DFT results

Calculations on Na₃Ga₃Te₂O₁₂ garnet (element: Na) with PBEsol yield a binding energy of the most easily removed Na atom of 5.28 eV, an extraction voltage of the most weakly bound Na atom of 5.28 V, an effective volume of the most weakly bound Na atom of 0.7 Å^3, a change in total magnetic moment of the cell on removing one Na atom of 0.00 Bohr magnetons and a Na deintercalation onset voltage of 5.28 V.
Calculations on Na₂NbSbO₆ (R3) (element: Na) with r2SCAN yield a binding energy of the most easily removed Na atom of 5.61 eV, an extraction voltage of the most weakly bound Na atom of 5.61 V, an effective volume of the most weakly bound Na atom of -7.6 Å^3, a change in total magnetic moment of the cell on removing one Na atom of 1 Bohr magnetons and a Na deintercalation onset voltage of 5.61 V.
With r2SCAN, we obtain for Na3Nb3MoO12 (R-3) (element: Na) a binding energy of the most easily removed Na atom of 5.56 eV, an extraction voltage of the most weakly bound Na atom of 5.56 V, an effective volume of the most weakly bound Na atom of -7.3 Å^3, a change in total magnetic moment of the cell on removing one Na atom of 1 Bohr magnetons and a Na deintercalation onset voltage of 5.56 V.